amorphous InGaZnO4 of low density (4.75 g/cm³), O atom (bonded to 2 In and 1 Zn; 3.67 Å from the defect) at an O vacancy holding one H (charge -1; as H on metal; the missing O was bonded to 1 In, 1 Ga and 2 Zn; nearest metals Zn at 1.7 Å, Ga at 2.0 Å, Zn at 2.3 Å, In at 2.5 Å and Zn at 3.2 Å)
functional: r2SCAN
remark: not checked against measurements; a learned potential made the glass; it may ionize in a larger cell; metals trap two of the electrons, and in HSE06 such forms are almost never as stable as charge +1; without the cell's charged background, about 0.2 eV higher per unit of positive charge; with the core hole its sign may differ
initial-state O 1s binding-energy shift (relative to its element's mean in the defect-free film): -0.19 eV
initial-state O 1s binding-energy shift (relative to the same atom without the defect): -0.09 eV